[HSE06] baddeleyite-type HfO2, substitutional molybdenum impurity at the hafnium site (Mo_Hf), charge -2, spin 1, about C1 symmetry, nucleus: Hf with 7 O at 2.03 to 2.25 Å, 3.16 Å from the atom with the most spin (remark: this charge is never the stable one): site spin magnetisation (Voronoi-cell integration) = -0.004 electrons, s-orbital spin population in the atom's PAW sphere = 0.001 electrons, d-projected spin magnetization within the atom's PAW sphere = -0.006 electrons
[r²SCAN on HSE06 geometries] 4H-SiC (P6_3mc, #186), substitutional oxygen impurity at the carbon site (O_C), 4H polytype, charge +1, spin 1/2, on the hexagonal site of C, about Cs symmetry, nucleus: Si with 4 C at 1.88 to 1.89 Å, 3.09 Å from the atom with the most spin, mean of 2 alike: site spin magnetisation (Voronoi-cell integration) = 0.011 electrons
[PBEsol on HSE06 geometries] Si, substitutional selenium dopant (Se_Si), charge +1, spin 1/2, about Td symmetry, nucleus: Si with 4 Si at 2.35 to 2.36 Å, 3.86 Å from the atom with the most spin, mean of 12 alike: site spin magnetisation (Voronoi-cell integration) = 0.006 electrons
[PBEsol on HSE06 geometries] β-Si3N4 (P63/m), O on N's site, charge -2, spin 1/2, on the N site with 3 Si at a mean 1.74 Å, about C1 symmetry, nucleus: Si with 1 O at 1.68 Å and 3 N at 1.79 to 1.83 Å, 2.92 Å from the atom with the most spin (remark: this charge is never the stable one): site spin magnetisation (Voronoi-cell integration) = 0.161 electrons
[r²SCAN on HSE06 geometries] quartz (SiO2) (P3_221, #154), silicon self-interstitial (Si_i), charge +3, spin 1/2, about C1 symmetry, nucleus: Si with 4 O at 1.58 to 1.79 Å, part of the defect, 3.64 Å from the atom with the most spin (remark: this charge is never the stable one): site spin magnetisation (Voronoi-cell integration) = 0.006 electrons